monoclinic B5N2SbPAs (Cm, No. 8) by PBEsol → formation energy from the elements 0.02 eV atom⁻¹
Ga3SbS3 (Cm) by HSE06 → formation energy from the elements -0.57 eV atom⁻¹